Compound & Symmetry & System & Method & Remark & Result \\
\hline
hafnium lead carbide MAX phase & - & (10-10) top surface, current along [-12-10], single crystal with fully diffuse surfaces & r2SCAN + a Boltzmann size-effect model & not checked against measurements; its bulk resistivity comes from a calculation that missed its lab check & thin-film resistivity at 295 K (5 nm thick) 22.5 μΩ cm; thin-film resistivity at 295 K (10 nm thick) 17.6 μΩ cm; thin-film resistivity at 295 K (20 nm thick) 14.9 μΩ cm \\
amorphous mixed oxide of indium, gallium and zinc in the atomic proportions 3:1:1 & - & O atom (bonded to 3 In and 1 Ga; 3.00 Å from the defect) at interstitial H (charge -1; as a hydroxyl; nearest metals In at 2.4 Å, In at 2.5 Å, In at 2.9 Å, Ga at 2.9 Å and Ga at 3.3 Å) & DFT-r2SCAN & such values missed their lab check; a learned potential made the glass; metals trap two of the electrons, and in HSE06 such forms are almost never as stable as charge +1 & quadrupole coupling C_Q of ¹⁷O -2.22 MHz; field-gradient asymmetry η 0.40 \\
pre-reactive complex for the protonolysis reaction TaCl₅ + H₂O₂ → Ta(OOH)Cl₄ + HCl in the gas phase & - & singlet & ωB97M-V//ωB97X-D3(BJ) & not checked against measurements & enthalpy at 298 K relative to the separated reactants -69.1 kJ/mol \\
wurtzite Al0.75Sc0.25N with Mg on 2.08% of the cation sites and O on 2.08% of the anion sites & - & stress-free, one quasi-random Al35Sc12MgN47O cell & DFT-HSE06 & - & static permittivity perpendicular to c (at fixed strain) 8.89; static permittivity along c (at fixed strain) 11.91 \\
the aqueous oxidation of the Ge-Ge bond of GeH(GeH3)(SiH3)-GeH3 (a cluster model of SiGe) by H2O2 & - & 3 further explicit waters, etchant at 1 mol/L, one-step oxidation & ωB97M-V/C-PCM//B3LYP-D4 & this method missed its lab check; B3LYP-D4 and ωB97M-V disagree, so the saddle may be misplaced; probably too high, as this functional overestimates saddles with a long O-O bond; ωB97M-V's barriers for Ge and SiGe are far above those from measured etch rates & Gibbs energy barrier at 25 °C (largest rise from the reactants or any minimum reached first) 185.8 kJ/mol; log10 of the Eyring rate per bond in s⁻¹ (25 °C, 1 mol/L of etchant) -19.8 \\
non-crystalline InGaZnO₄ formed by cooling at 3 kelvin per picosecond & - & hydroxyl's O at interstitial H (charge +1) & LAK ΔSCF on r2SCAN geometries & a learned potential made the glass; without the cell's charged background, about 0.2 eV higher per unit of positive charge; some sites include a lasting rearrangement of the glass & core-level O 1s binding-energy shift (relative to its element's mean in the defect-free film, mean over 26 sites) 1.40 eV; core-level O 1s binding-energy shift (relative to its element's mean in the defect-free film, lowest of 26 sites) 0.85 eV; core-level O 1s binding-energy shift (relative to its element's mean in the defect-free film, highest of 26 sites) 1.93 eV; core-level O 1s binding-energy shift (relative to its element's mean in the defect-free film, mean over the 4 sites where it's bonded to 2 In and 1 Zn) 1.67 eV; core-level O 1s binding-energy shift (relative to its element's mean in the defect-free film, mean over the 3 sites where it's bonded to 1 In and 1 Ga) 1.30 eV; core-level O 1s binding-energy shift (relative to its element's mean in the defect-free film, mean over the 3 sites where it's bonded to 1 In, 1 Ga and 1 Zn) 1.27 eV \\
Y-doped layered hexagonal Zn₀.₆₇Mg₀.₃₃O with charge-compensating cation vacancies (Y on 8.33%, vacancies on 4.17% of cation sites), layers held flat & - & stress-free, one quasi-random Zn26Mg16Y4O48 cell & DFT (LDA) & not checked against measurements & lattice constant a 3.452 Å; lattice constant c 4.299 Å \\
a-SiO₂ after densification & - & one H2O molecule, at one cell's lowest site, centred 2.65 Å from the nearest atom of the undisturbed glass, closest contact H to O 1.98 Å & PBE0-D3(BJ) on r2SCAN+rVV10 geometries & not checked against measurements; the glass is a bond-switching model & solution energy (from the free gas, negative if bound) -0.23 eV \\
an O vacancy with added 2 H near the interface of amorphous Al2O3 on amorphous In3GaZn2O8 & - & 5.2 Å into the amorphous Al2O3 from interface 1 & DFT-r2SCAN & one site in one model; a nearby site is lower; a lower state of another sort isn't counted; a lower structure may be missing; the passivant doesn't stay bonded at the defect; not checked against measurements & passivation reaction energy (negative if exothermic) exchanging atoms with H2 molecules (Fermi level at mid-gap of amorphous In3GaZn2O8) -1.16 eV \\
reaction Ir(EtCp)(cod)* → Ir(cyclo[C(CHCH3)CHCHCHCH])(cod)* + H* on Ir(111) precovered with 1.2 (EtCp) per nm² & - & 1.61 nm² cell, cod: 1,5-cyclooctadiene & RPBE//rev-vdW-DF2 & the barrier may be too high, as the path starts above the reactants' lowest state; the reactant is unbound in this method, so this means little & activation barrier from the adsorbed reactant 1.13 eV \\
gaseous Mo(SiCl3)Cl3 & - & - & ωB97M-V//ωB97X-D3(BJ) & the singlet is spin-contaminated, so the true gap may be twice this & energy of the singlet relative to the triplet 37.6 kJ/mol \\
Hf₀.₅Zr₀.₅O₂:Sc (Pca2₁, 6.25% cation-site substitution, 1.56% of O sites vacant for charge balance) & - & (111) film at +3% biaxial strain, one quasi-random Hf15Zr15Sc2O63 cell, lowest unconstrained path found for polarization reversal in 32 formula units & DFT-PBEsol & not checked against measurements & switching barrier 13.8 meV per formula unit \\
non-crystalline Ga-Zn oxide of metal composition Ga:Zn = 2:1 & - & Zn atom (neighbours O at 1.96, 2.00, 2.06, 2.11 and 2.17 Å; nearest metal Ga at 2.75 Å; 3.37 Å from the defect) at an O vacancy (charge +2; the missing O was bonded to 3 Ga; nearest metals Ga at 2.4 Å, Ga at 2.5 Å, Ga at 2.6 Å, Ga at 2.8 Å and Zn at 3.0 Å) & HSE06 ΔSCF on r2SCAN geometries & not checked against measurements; a learned potential made the glass; includes a lasting rearrangement of the glass; without the cell's charged background, about 0.2 eV higher per unit of positive charge & core-level Zn 2p binding-energy shift (relative to its element's mean in the defect-free film) -0.46 eV \\
silicon & #227 & ordered alloy with B on 1 of 16 Si sites, neutral Si15B cell of symmetry F-43m, in tension along [111], other stresses relaxed & DFT-r2SCAN & - & transverse strain (along [1-10], at 1% tensile strain) -0.2 %; transverse strain (along [1-10], at 2.5% tensile strain) -0.5 %; transverse strain (along [1-10], at 5% tensile strain) -1.0 %; transverse strain (along [1-10], at 7.5% tensile strain) -1.4 %; transverse strain (along [1-10], at 10% tensile strain) -1.7 %; transverse strain (along [1-10], at 12.5% tensile strain) -1.8 % \\
Hf₀.₂₅Zr₀.₇₅O₂ in space group Pca2₁ (No. 29) & - & stress-free, one quasi-random Zr24Hf8O64 cell, lowest unconstrained path found for polarization reversal in 32 formula units & DFT-r2SCAN & not checked against measurements; its saddle is one of uniform reversal & switching barrier 50.1 meV per formula unit \\
reaction MoO₂I₂* + Zn* → MoO₂I* + ZnI* on the Mo(110) surface & - & - & RPBE//rev-vdW-DF2 & this method puts whole depositions too far uphill; a bond is so stretched that an adsorbate may be little more than its pieces & reaction energy (each species adsorbed separately) -0.11 eV \\